Calculated properties

C2 Ta3 (R3̄m) by r2SCAN -> elastic modulus c11 546 GPa, elastic modulus c12 136 GPa, elastic modulus c13 184 GPa, elastic modulus c33 529 GPa, elastic modulus c44 169 GPa, elastic modulus c14 -43.5 GPa
Co1 N4 Zr6 (Cmcm) by r2SCAN -> calculated electronic band gap 0.0 eV